Computed values

formula & system & theory & remark & result \\
\hline
amorphous SiO2 with 4.1 OH per nm² & (2,4-dimethylpentadienyl)(ethylcyclopentadienyl)ruthenium adsorbed on a full inhibitor layer of bis(dimethylamino)dimethylsilane (bound by SiMe2(NMe2)2 + H* → SiC4H12N* + C2H7N; 2.1 per nm²), less one molecule per cell,, 1.45 nm² cell, gas at 10 Pa & transition-state theory on r²SCAN+rVV10 & not checked against measurements; one patch of a glass that a learned potential made; the reference layer relaxed to a lower form; the slab has a lower form; with estimated vibrations & log10 of the equilibrium site occupancy (fraction of sites) by the intact molecule at 250 °C, neglecting reactions -7.4 \\
a 2-atom Al cluster on Ru(0001), with a full layer of H in fcc hollows & lowest form found, unreacted with the surface & RPBE & the same calculation in r2SCAN+rVV10 missed its lab check; rests on an intact structure that is metastable against reacting with the surface & per-atom dissociation energy of the supported cluster into isolated adatoms 0.34 eV; E_(N−1) + E1 − EN (adsorbed clusters and isolated adatom) 0.69 eV; formation energy per atom with respect to bulk metal 0.48 eV; binding energy per atom relative to free atoms (positive = bound) 2.68 eV \\
tetragonal (P42/nmc) HfO2 & clamped to the polar phase's (011) plane at +2% biaxial strain, in its own lowest orientation & LDA & not checked against measurements; the tetragonal cell is distorted, and is tetragonal only on average & short lattice constant of the pseudocubic cell 4.988 Å; second-longest pseudocubic lattice parameter 4.989 Å; longest pseudocubic lattice parameter 5.286 Å \\
amorphous InGaZnO4 of low density (5.24 g/cm³) & O atom (neighbours Ga at 1.82 Å (which has 4 O), In at 2.15 Å (6 O), In at 2.18 Å (5 O)), defect-free, quenched sample 4 & r²SCAN ΔSCF & not checked against measurements; a learned potential made the glass & O 1s core-level shift (CLS) from the mean O binding energy in the pristine film -0.51 eV \\
Si(001)-2×1:H (otherwise fully H-covered) at −3.0% in-plane strain & reaction Cl* + H* → HCl(g) (recombinative desorption) with one atom from each of two neighbouring top atoms that aren't dimerised (SiH-Cl and SiH-H), 2.22 nm² cell & HSE06-D3(BJ)//r²SCAN+rVV10 & r2SCAN+rVV10 missed its lab check on barriers; a lower path may exist & energy barrier 2.11 eV; energy barrier of the reverse surface reaction, from adsorbed products 1.42 eV \\
5-atom cobalt cluster on the (110) surface of molybdenum & unreacted with the surface & r²SCAN+rVV10 & this method missed its lab check; its magnetic state differs between methods & energy of the heaped or upright form less the flat-lying form 0.80 eV \\
sapphire (aluminium oxide) & vacancy on the Al sublattice (VAl), charge +1, spin 1, about C1 symmetry, nucleus: Al with 6 O at 1.82 to 1.98 Å, 1.93 Å from the atom with the most spin & HSE06 & the state is in doubt; the isotropic part lacks core polarization & ²⁷Al principal hyperfine constant Aii (smallest in magnitude) -11.2 MHz; aluminum-27 A-tensor principal value ranked second by magnitude -13.0 MHz; principal ²⁷Al hyperfine coupling of largest magnitude -13.3 MHz \\